Calculated properties

Stillinger-Weber (force field) gives the (11-20) facet of CdZnS2 (P3m1, #156) (film thickness 9.8 Å) a surface energy per unit area of 1.00 J/m2.

LDA gives ZnCdRh4O8 (F-43m, #216) a formation energy from the elements of -1.31 eV per atom.

PBEsol predicts that neutral Li_i in Li2HfWO6 (R3, #146) (periodic cell with 40 atoms) (remark: doubtful) has a total magnetic moment per cell of 0.229 Bohr magnetons and a largest single-site spin moment (m_max) of 0.035 Bohr magnetons.

PBE predicts that the (001) facet of TiN (titanium mononitride) (film thickness 19.1 Å) has a surface energy per unit area of 1.21 J/m2.

PBEsol predicts that the (110) facet of LiMg2Ag (Fm-3m, #225) (film thickness 11.8 Å) (remark: doubtful: it includes the strain energy of another functional's geometry) has a surface energy per unit area of 0.97 J/m2.

PBE predicts that LiCuHgI4 (P222) has a mean Li–neighbor distance (4 nearest neighbors) of 2.793 Å.

PET-OMat-S (machine-learned potential) predicts that the (11-20) facet of NiPt (P-6m2, #187) (film thickness 9.4 Å) has a surface energy per unit area of 2.17 J/m2.

LDA predicts that a (111) film of Mg3Cd (about 8 Å thick, with Hg for the outermost Cd) (remark: doubtful) has a minimum distance d_min from a substitution site to any atom in the rest of the slab of 2.991 Å.